First-principles data

Ag2CaTe2 (P-3m1) by r2SCAN+rVV10 → single-crystal elastic constant C11 75.2 GPa, single-crystal elastic constant C12 38.7 GPa, single-crystal elastic constant C13 35.4 GPa, single-crystal elastic constant C33 75.9 GPa, single-crystal elastic constant C44 13.3 GPa, single-crystal elastic constant C14 3.1 GPa
La7Mo7O30 (R-3) by r2SCAN+U → single-crystal elastic constant C11 185 GPa, single-crystal elastic constant C12 71.7 GPa, single-crystal elastic constant C13 66.8 GPa, single-crystal elastic constant C33 266 GPa, single-crystal elastic constant C44 44.1 GPa, single-crystal elastic constant C14 -1.9 GPa
LiO8PrW2 (P-1) by r2SCAN → single-crystal elastic constant C44 44.7 GPa, single-crystal elastic constant C55 38.5 GPa, single-crystal elastic constant C66 39.2 GPa, single-crystal elastic constant C14 10.1 GPa, single-crystal elastic constant C15 -6.4 GPa, single-crystal elastic constant C16 8.3 GPa
AsBi5Ca8 (I-4) by r2SCAN+rVV10 → single-crystal elastic constant C11 79.0 GPa, single-crystal elastic constant C12 18.8 GPa, single-crystal elastic constant C13 23.6 GPa, single-crystal elastic constant C33 70.0 GPa, single-crystal elastic constant C44 12.2 GPa, single-crystal elastic constant C66 18.1 GPa
PdSc2Si (P21/m) by r2SCAN → single-crystal elastic constant C44 69.9 GPa, single-crystal elastic constant C55 40.8 GPa, single-crystal elastic constant C66 78.0 GPa, single-crystal elastic constant C15 13.5 GPa, single-crystal elastic constant C25 1.8 GPa, single-crystal elastic constant C35 -2.7 GPa
Ba(PF6)2 (P1) by r2SCAN+rVV10 → single-crystal elastic constant C24 -1.6 GPa, single-crystal elastic constant C25 3.9 GPa, single-crystal elastic constant C26 -0.1 GPa, single-crystal elastic constant C34 0.8 GPa, single-crystal elastic constant C35 -1.4 GPa, single-crystal elastic constant C36 -0.9 GPa
FeSi2Zr (Cmce) by r2SCAN → single-crystal elastic constant C44 105 GPa, single-crystal elastic constant C55 96.4 GPa, single-crystal elastic constant C66 87.7 GPa
AsInTe3 (P21/m) by r2SCAN+rVV10 → single-crystal elastic constant C44 15.2 GPa, single-crystal elastic constant C55 12.0 GPa, single-crystal elastic constant C66 22.9 GPa, single-crystal elastic constant C15 0.7 GPa, single-crystal elastic constant C25 -0.6 GPa, single-crystal elastic constant C35 1.2 GPa